First-principles data

[r2SCAN+rVV10] hydroxylated α-cristobalite SiO2(101) (single silanols, 4.9 OH/nm²), band of the O-H stretch of OH bonded to Al (2 modes per cell) at the reacting site before the step Al-O-H* + HfCl4 → Al-O-HfCl3* + HCl (earlier: AlMe3 monomer binds at O-H and loses Me as CH4, then H2O replaces the grafted group's Me with OH, releasing CH4 (twice)), 1.6 nm² cell (remark: such values missed their lab check in r2SCAN+rVV10): harmonic freq. (intensity-weighted avg.) = 3887 cm-1, anharmonicity-corrected wavenumber (Morse model) = 3703 cm-1, ω_harm (D in place of H) = 2831 cm-1
[rev-vdW-DF2] NH2/NH-terminated β-Si3N4(0001) (6.0 NH2 nm⁻², 6.0 NH nm⁻²), band of the skeletal bend at Si bonded to C, N and two O (mixed with the skeletal bend at CH bonded to two C; the 3rd highest in wavenumber of 3 such; one mode per cell) at the reacting site after the step N-H* + SiPh(OMe)3 → N-SiPh(OMe)2* + MeOH, 1.5 nm² cell (remark: such values missed their lab check in r2SCAN+rVV10; the product may have lower forms; less sure, as it couples to atoms that were held): vibrational frequency in the harmonic approximation = 384 cm-1
[GGA-PBEsol] a-HfO2 with 6.7 surface OH sites per nm², band of the O-H stretch of hydrogen-bonded OH bonded to two Hf (one mode per cell) at the reacting site before the step O-HfCl3* + H2O → O-HfCl2(OH)* + HCl (earlier: HfCl4 binds at O-H and loses Cl as HCl), 1.2 nm² cell (remark: such values missed their lab check in r2SCAN+rVV10; one small patch, and a learned potential made the glass): vibrational frequency in the harmonic approximation = 2242 cm-1
[rev-vdW-DF2] Mo(110) (clean), band of the in-plane vibration of H bonded to three Mo (the highest in wavenumber of 3 such; 2 modes per cell) at the reacting site after the step SiH2* → SiH* + H* (earlier: SiH4 dissociates at its bond to H, then the fragment gives H to the face), 1.1 nm² cell (remark: such values missed their lab check in r2SCAN+rVV10; the product may have lower forms): harmonic freq. (intensity-weighted avg.) = 894 cm-1
[rev-vdW-DF2] clean (2 × 1) Si(001) surface, band of the rock of GeH3 bonded to Si (mixed with the motion of the slab's own bonds; 2 modes per cell) at the reacting site after the step GeH4(g) → GeH3* + H* (at the two atoms of one dimer (bare Si and bare Sn)), 2.4 nm² cell (remark: the product may have lower forms): harmonic freq. (intensity-weighted avg.) = 455 cm-1
[r2SCAN+rVV10] Ru(0001) (clean), band of the symmetric C-H stretch of CH3 bonded to three Ru (3 modes per cell) at the reacting site after the step AlMe2* → AlMe* + Me* (earlier: AlMe3 monomer dissociates at its bond to Me), 1.0 nm² cell (remark: such values missed their lab check in r2SCAN+rVV10; one Me had left the Al atom beforehand, which the equation doesn't show; the product may have lower forms): harmonic freq. (intensity-weighted avg.) = 2770 cm-1, anharmonicity-corrected wavenumber (Morse model) = 2624 cm-1, ω_harm (D in place of H) = 1987 cm-1
[rev-vdW-DF2] a-InGaZnO4 with 6.9 surface OH sites per nm², band of the umbrella of CH3 bonded to Si (2 modes per cell) at the reacting site before the step O-H* + O-SiMe2(NMe2)* → (O)2SiMe2* + HNMe2 (earlier: SiMe2(NMe2)2 binds at O-H and loses NMe2 as HNMe2), 1.2 nm² cell (remark: such values missed their lab check in r2SCAN+rVV10; one small patch, and a learned potential made the glass): harmonic freq. (intensity-weighted avg.) = 1243 cm-1
[r²SCAN] 2H-MoS2 (P63/mmc), C on S's site, 2H polytype, at the measured lattice, charge -1, C3v symmetry, local vibrational mode: the highest of 2, 2-fold degenerate: vibrational frequency in the harmonic approximation = 590 cm-1, ω_harm (reduced displacement set for functional comparison) = 594 cm-1, harmonic LVM frequency (defect carbon as ¹³C instead of ¹²C) = 569 cm-1